Simulation summary

With the learned potential PET-MAD (on structures that it relaxed and DFT didn't), we obtain for Na3POS3 in R3m (ion: Na, by: vacancy) a vacancy-mediated Na migration barrier (MLIP) of 0.13 eV and a Na vacancy migration barrier for 3D diffusion (machine-learning potential) of 0.13 eV.

With the learned potential PET-MAD (on structures that it relaxed and DFT didn't), we obtain for MoNa3O4Cl in #129 (ion: Na, by: vacancy) a vacancy-mediated Na migration barrier (MLIP) of 0.41 eV and a Na vacancy migration barrier for 3D diffusion (machine-learning potential) of 0.81 eV.